{"compound": "solution-phase oxidation by HO₂⁻ of the Ge–Si linkage in Ge(SiH₃)(OH)F–SiH₃ (a cluster mimicking SiGe, with water as solvent)", "system": "3 additional explicit water molecules, 1 M etchant, stepwise oxidation", "method": "ωB97M-V/SMD//B3LYP-D4", "remark": "this method missed its lab check; no saddle was found, so a constrained structure stands in for it", "activation free energy from the separated reactants to the first transition state (Si–O bond formation) at 25 °C [kJ/mol]": 16.1, "Gibbs energy of the Ge–Si cleavage transition state (TS2) at 25 °C measured from the reactants at infinite separation [kJ/mol]": -13.1}
{"compound": "the aqueous cleavage of the Ge-Ge bond of GeH2(GeH3)-GeH3 (a cluster model of germanium) by F⁻", "system": "1 further explicit water, etchant at 1 mol/L, direct path with no adduct", "method": "LC-ωPBE-D3(BJ)/SMD//B3LYP-D4", "remark": "this method missed its lab check; no saddle was found, so a constrained structure stands in for it; in ωB97M-V/SMD it lies below a neighboring minimum, so is no barrier from that side; with so few waters the separated reactants lie too high, so the etchant seems too reactive", "free energy ΔG at 25 °C of the first activated complex, in which Ge-F forms as Ge-Ge breaks, taking the separated reactants as zero [kJ/mol]": 116.2}
{"compound": "Si–O bond-breaking reaction between H2O and the organosilicate low-k model compound Si(CH₃)₂F-OSiH₃ in the aqueous phase", "system": "associative route in pure H₂O, 3 explicit waters in addition to the reactants", "method": "ωB97M-V/SMD//B3LYP-D4", "remark": "this method missed its lab check; no saddle was found, so a constrained structure stands in for it; in ωB97M-V/SMD it lies below a neighboring minimum, so is no barrier from that side", "activation free energy from the separated reactants to the first transition state (Si–O bond formation) at 25 °C [kJ/mol]": 88.1}
{"compound": "the aqueous cleavage of the V-O bond of VO(OH)2-OVO(OH)2 (a cluster model of V2O5) by H3PO4", "system": "3 further explicit waters, etchant at 1 mol/L, a path on which the metal first binds the new group", "method": "ωB97M-V/C-PCM//B3LYP-D4", "remark": "this method missed its lab check; in ωB97M-V/SMD it lies below a neighboring minimum, so is no barrier from that side; includes the metal's uptake of water; the metal may hold too few waters; forms with a further bridge, which can be much lower, were left out", "activation free energy from the separated reactants to the first transition state (V–O bond formation) at 25 °C [kJ/mol]": 32.4}